Calculated properties

According to OFR2, Mg3ZrIr4 (P4/mmm) has a D(E) averaged from about 0.4 eV below to about 0.4 eV above E<sub>F</sub> of 0.402 states/eV per atom.
According to rMS-RPBEl, Ta6 Ti1 W1 (Pm-3) has a D(E) averaged from about 0.4 eV below to about 0.4 eV above E<sub>F</sub> of 1.005 states/eV per atom.
According to hybrid DFT (HSE06), Mn substituting for Ti in calcite-type TiBO3 (R-3c) (1 in 8) has a D(E) averaged from about 0.4 eV below to about 0.4 eV above E<sub>F</sub> of 0.003 states/eV per atom, a M<sub>tot</sub> per cell of 11 μ_B and a maximum atom-resolved spin moment of 4.484 μ_B.
At the DFT (r2SCAN) level, N incorporated on the O sublattice (next to 2 Ir and 1 Ru) in Ir1 O4 Ru1 (Cmmm) (1 out of 16) shows a D(E) averaged from about 0.4 eV below to about 0.4 eV above E<sub>F</sub> of 0.447 states/eV per atom.
At the DFT-PBEsol level, Mn substituting for Ru (site 2 of 2) in Ru2Si (Pnma) (1 in 16) shows a D(E) averaged from about 0.4 eV below to about 0.4 eV above E<sub>F</sub> of 0.783 states/eV per atom, a spin polarisation near the Fermi level of -0.50 %, a M<sub>tot</sub> per cell of 2.229 μ_B and a maximum atom-resolved spin moment of 2.387 μ_B.
According to r2SCAN+rVV10, Sb incorporated on the Te sublattice in Mo1 Se3 Sn1 Te1 (P3m1) (1 out of 4) has a D(E) averaged from about 0.4 eV below to about 0.4 eV above E<sub>F</sub> of 0.268 states/eV per atom.
At the optB88-vdW level, a neutral Cu-on-Al antisite (site 1 of 5) in Al5 Cu1 Ti1 (R3m) (28-atom supercell) shows a D(E) averaged from about 0.4 eV below to about 0.4 eV above E<sub>F</sub> of 0.557 states/eV per atom.
At the DFT (r2SCAN) level, the neutral O vacancy (next to 1 Hf and 2 Ti) in Hf1 O8 Ti2 W1 (C222) (36-atom supercell) shows a D(E) averaged from about 0.4 eV below to about 0.4 eV above E<sub>F</sub> of 0.342 states/eV per atom, a spin polarisation near the Fermi level of 79.76 %, a M<sub>tot</sub> per cell of 5.989 μ_B and a maximum atom-resolved spin moment of 0.817 μ_B.